Simulation summary

With r2SCAN meta-GGA, we obtain for NaAg(CN)$_{2}$ (space group C2/c) a maximum polar LO phonon wavenumber of 2215 cm⁻¹. Calculations on Y$_{2}$CS (space group R$\bar{3}$m) with r2SCAN meta-GGA yield a maximum polar LO phonon wavenumber of 535 cm⁻¹. With r2SCAN meta-GGA, we obtain for B-type Er$_{2}$SiO$_{5}$ a maximum polar LO phonon wavenumber of 1058 cm⁻¹. Calculations on Ba$_{3}$Te$_{2}$S (space group Immm) with r2SCAN and r2SCAN+rVV10 yield a maximum polar LO phonon wavenumber of 209 cm⁻¹. Calculations on BaY$_{2}$O$_{4}$ (space group Pnma) with r2SCAN meta-GGA yield a maximum polar LO phonon wavenumber of 583 cm⁻¹. Calculations on CaFe2Si4O12 (space group C2) with r2SCAN+U and HSE06 yield a maximum polar LO phonon wavenumber of 1164 cm⁻¹. Calculations on A-site-ordered spinel CuInCr$_{4}$Se$_{8}$ with r2SCAN+U and HSE06 yield a maximum polar LO phonon wavenumber of 288 cm⁻¹. With r2SCAN meta-GGA, we obtain for La2ReO5 (space group I4/m) a maximum polar LO phonon wavenumber of 693 cm⁻¹.